[r2SCAN+rVV10] iPrOH adsorbed on Ru(0001), with a full layer of H in fcc hollows, coverage 0.99 per nm², intact: net atoms-in-molecules (Bader) charge on the adsorbate = 0.01 e, work function change upon adsorption = -0.37 eV
[r2SCAN on r2SCAN+rVV10 geometries] Pca2_1 Hf0.5Zr0.5O2 (100) slab in vacuum (6 cation layers), polar axis c, Hf and Zr in alternate planes, 1×2 cell, bare, doped with 1 Ge for Hf per 51 Å² cell, dopants in the second cation layer at the face with the lower vacuum level before doping (remark: not checked against measurements): solution energy (rutile GeO2 consumed, monoclinic HfO2 formed) = -0.112 eV per Ge, doping-induced change in the vacuum-level step (face with the higher undoped vacuum level minus face with the lower) = -0.06 eV
[HSE06 (relaxed in HSE06)] one F atom replacing one O atom in amorphous In-Zn oxide (In:Zn atomic ratio 1:1), avg. over sites (remark: a learned potential made the glass; not checked against measurements; the sites that gave a value needn't be typical): ΔE for filling V_O with ½F2 (q = 0 → +1, E_F = E_CBM, negative if favorable) = -4.48 eV
[harmonic transition-state theory on r2SCAN+rVV10//rev-vdW-DF2] bond-breaking step that turns adsorbed CH2CC into adsorbed CHCC plus hydrogen adatom on Al/Ir-terminated IrAl(110) (remark: the same calculation in rev-vdW-DF2 missed its lab check on barriers): log10(k_1/s⁻¹), forward step, T = 200 °C = 0.8, log10(k_1/s⁻¹), forward step, T = 300 °C = 3.0, log10(k_1/s⁻¹), forward step, T = 400 °C = 4.5, log10(k_rev/s⁻¹) at 300 °C, per site at unit coverages = 7.0
[PBEsol on r2SCAN geometries] monoclinic HfO2(001) sandwiched between TaN(001) electrodes, model's 7 N atoms bonded to five Ta and one Hf in the electrode in a stack (remark: atoms' shifts narrowly missed their lab check; one small model of the interface; the stack has a lower, rebuilt form): mean initial-state N 1s binding energy shift relative to the electrode-interior average = 0.07 eV, N 1s ΔBE (initial state, min) vs. the electrode-interior average = -0.30 eV, N 1s ΔBE (initial state, max) vs. the electrode-interior average = 0.35 eV
[r2SCAN+rVV10//rev-vdW-DF2] adsorbed AlF3 on Al-terminated Al3Ti(110) (remark: the same calculation in rev-vdW-DF2 missed its lab check on binding energies): ΔG_ads (harmonic approximation, 200 °C, 10 Pa) = -1.15 eV, ΔG_ads (harmonic approximation, 300 °C, 10 Pa) = -0.90 eV, ΔG_ads (harmonic approximation, 400 °C, 10 Pa) = -0.65 eV
[ωB97M-V/SMD//B3LYP-D4] aqueous Si(NHSiH3)(NH2)2-NH2, before any attack on the bond shown by the dash: Wiberg index of the scissile Si–N bond to the leaving group = 0.81, q_IAO(central Si) = 1.74 e, charge of the departing N atom in the intrinsic atomic orbital basis = -1.05 e, ε_HOMO = -9.282 eV, LUMO level (possibly a diffuse orbital) = 0.824 eV
[transition-state theory on r2SCAN+rVV10] model native oxide of Cu: Cu2O(100), bridging OH coverage 5.6 per nm², reaction WCl5 → WCl4* + Cl* (with one of the surface's O pulled off it and onto the W, so that the unit has no bond to the surface), 1.43 nm² periodic slab, gas held at 10 Pa (remark: this method missed its lab check on sticking probabilities; a lower path may exist; a lower, reacted state exists; an electron probably moves on adsorption; includes a rearrangement of the surface; other bonds change too; the product can fall back, so it assumes a further step that takes 1 s): log10 of the net turnover frequency in s⁻¹ at 150 °C, neglecting competing reactions = 0.5, log10 of the net turnover frequency in s⁻¹ at 250 °C, neglecting competing reactions = 0.4, log10 of the net turnover frequency in s⁻¹ at 350 °C, neglecting competing reactions = 0.4, log10 of the net turnover frequency in s⁻¹ at 450 °C, neglecting competing reactions = 0.4
[r2SCAN] amorphous InGaZnO4, O atom (bonded to 1 In, 1 Ga and 2 Zn; to 1 In, 1 Ga and 1 Zn without the defect; 2.76 Å from the defect) at an O vacancy (charge 0; the missing O was bonded to 1 In and 3 Zn; nearest metals In at 1.6 Å, Zn at 1.8 Å, Zn at 2.2 Å, Zn at 2.6 Å and In at 3.2 Å) (remark: not checked against measurements; a learned potential made the glass; with the core hole its sign may differ): initial-state chemical shift of the O 1s binding energy from its mean in the defect-free film = 0.08 eV, ΔE_B(O 1s, initial state) with respect to the same site in the defect-free cell = 0.15 eV
[r2SCAN+rVV10] HfO2:Mg (3.12 cat%) in the monoclinic P21/c phase with compensating V_O on 1.56% of sites, epitaxially strained to the (001) plane of the polar phase at -1% biaxial strain, in its own lowest-energy orientation, single Hf31MgO63 SQS: crystal density = 10.145 g/cm³, effective infrared-active mode frequency = 356 cm⁻¹
[HSE06] o-HfO2 [#29], diffusion of interstitial Au, path: the lowest for long-range travel along one line, charge +3 (remark: a rival form or path lies close; not checked against measurements): activation volume for migration (positive when the barrier increases with pressure) = 0.3 Å3, strain derivative of the migration barrier for biaxial strain in the (001) plane (tensile positive) = 87 meV/%, strain derivative of the migration barrier for uniaxial stress along [100] (tensile strain positive) = 61 meV/%
[PBEsol] wurtzite-structure GaN with 33.3% of its cation sites occupied by In, (0001) film, equibiaxial strain +3%, one SQS realization, cell contents Ga32In16N48 (remark: not checked against measurements): static relative permittivity ε_r normal to c at constant strain = 12.83, static dielectric constant along c at fixed strain = 13.66
[scalar-relativistic r2SCAN] free pair of neutral iron and arsenic atoms, spin treatment: unrestricted, state: lowest found: expectation value of S² at a separation of 2 Å = 8.86
[scalar-relativistic CCSD(T)] an isolated pair of neutral Mg and Ga atoms, lowest electronic state found, head-on collision, by centre-of-mass energy (remark: not checked against measurements): turning-point distance for a collision energy of 1000 eV = 0.451 Å, turning-point distance for a collision energy of 3000 eV = 0.2982 Å
[HSE06] 4H-SiC, B-on-Si substitution complexed with a Si vacancy, hh configuration (hexagonal Si site + hexagonal Si site), total magnetic moment 1 μB for q = 0 and 0 μB for q = -1 (remark: the same atoms are lower as another defect; may be a broken-symmetry spin state; the spin is unsure; such values missed their lab check): Franck–Condon energy E_FC in final charge state 0, from the ground-state geometry of initial charge state -1 = 0.44 eV, electron–phonon coupling strength (Huang–Rhys factor) in charge state 0, from the geometry of charge state -1 = 10, energy of the effective phonon mode at charge 0, 1D configuration coordinate for the 0/-1 transition = 36 meV, Franck–Condon energy E_FC in final charge state -1, from the ground-state geometry of initial charge state 0 = 0.65 eV, electron–phonon coupling strength (Huang–Rhys factor) in charge state -1, from the geometry of charge state 0 = 11, energy of the effective phonon mode at charge -1, 1D configuration coordinate for the 0/-1 transition = 56 meV
[r2SCAN on HSE06 geometries] alpha-quartz SiO2 [#154], O self-interstitial complexed with an O self-interstitial, charge +1, spin 1/2, about C2 symmetry, nucleus: Si with 4 O at 1.60 to 1.64 Å, 2.75 Å from the atom with the most spin, mean of 2 alike: ∫(ρ↑ − ρ↓) dV over the atom's Voronoi cell = 0.000 electrons